Calculations on the reaction [C4H9S]* + MoO2Cl2 → Cl* + [C4H9S]MoO2Cl* at a full inhibitor layer of butanethiol (bound by BuSH → C4H9S* + ½ H2; 5.7 per nm²) on bare ruthenium(0001) (A = 1.57 nm² per cell) with optB88-vdW//r2SCAN+rVV10 (remark: not checked against measurements; from a constrained structure, not a true saddle; the top may be a constrained point on the way into the layer) yield a transition-state energy (relative to the separated reactants) of 1.91 eV.
Calculations on the reaction MoCl5 → MoCl4* + Cl* at a full inhibitor layer of acetylacetone (enol) (bound by Hacac → C5H7O2* + ½ H2; 2.7 per nm²) on bare tungsten(110) (A = 1.48 nm² per cell) with rev-vdW-DF2//r2SCAN+rVV10 (remark: not checked against measurements; an unconfirmed saddle; other bonds change too; the inhibitors move aside, over an unknown barrier) yield a transition-state energy (relative to the separated reactants) of -0.43 eV, an activation barrier (from the adsorbed state) of 0.75 eV and a shift of the transition-state energy by the inhibitor (inhibited less uninhibited surface, each at its best site) of 5.71 eV.